Computed values

| formula | symmetry | functional | other spins edge below the valence band top [eV] | other spins edge above the conduction band bottom [eV] |
|---|---|---|---|---|
| MnVF4 | Cmmm | r²SCAN+U | 2.07 | 0.25 |
| TiVO₄ | C2 | r²SCAN+U | 1.56 | 0.59 |
| Na4CoPoO6 | P2/c | r²SCAN+U | 0.02 | 0.14 |
| TiVMo₂O₆ | R3 | r²SCAN+U | 0.82 | 0.21 |
| KLiPuCl₆ | P3̄1c | r²SCAN+U | 0.49 | 1.07 |
| K₃Gd(PO₄)₂ | P2₁/m | r2SCAN meta-GGA | 0.02 | 1.18 |
| C₆H₁₂K₂MnN₈O₁₆ | P1̄ | r²SCAN+U+rVV10 | 0.59 | 0.02 |
| LiAgPu2Se4 | P2/m | r2SCAN meta-GGA | 0.83 | 1.41 |
| Fr₂NbF₆ | C2/m | r2SCAN meta-GGA | 5.26 | 0.44 |
| Mg2SnVO6 | P1 | r²SCAN+U | 1.47 | 0.71 |
| ZrNb₃(PO₄)₆ | R3 | r2SCAN meta-GGA | 3.56 | 0.14 |
| CeMg2H7 | P41212 | r2SCAN meta-GGA | 2.00 | 0.33 |
| CsNiPO₄·6H₂O | F4̄3m | r²SCAN+U | 0.10 | 0.17 |
| Fr₂LiCr₃F₁₂ | R3̄m | r²SCAN+U | 1.89 | 1.01 |
| MnTiV4O12 | C2 | r²SCAN+U | 1.92 | 0.44 |
| PuC₁₀O₂N₂H₁₀Cl₄ | P1̄ | r²SCAN+rVV10 | 0.40 | 0.28 |